Task: estimate the DFT-HSE06 result for AlGa2InSb4 [I-4, tetragonal].
Answer: calculated Eg 0.94 eV

Task: estimate the DFT-r2SCAN result for strontium aluminum niobate [Fm-3m, cubic] (+1.5% [111] uniaxial strain).
Answer: calculated Eg 3.44 eV

Task: estimate the evGW@r2SCAN result for gallium nitride [P4_2/mnm, tetragonal].
Answer: calculated Eg 3.48 eV
Experimentally, GaN (wurtzite, P63mc) has a band gap of 3.42 eV.

Task: estimate the rVV10 result for RhVNb2 [P4/mmm, tetragonal].
Answer: calculated Eg 0.00 eV

Q: What does HSE12s give for Ga2In2PAs3 [P3m1, trigonal] (at 6 GPa)?
A: The calculated Eg is 0.94 eV.

Q: What does BLYP give for AlYF6 [Fm-3m, cubic] (+3% (001) biaxial strain)?
A: The calculated Eg is 6.95 eV.

Task: estimate the DFT-r2SCAN result for LaNa2O6I [R-3, rhombohedral] (+1% (11-20) biaxial strain).
Answer: calculated Eg 3.34 eV

Q: What does DFT-HSE06 give for CoNiGe2Si2 [R3m, rhombohedral]?
A: The calculated Eg is 0.00 eV.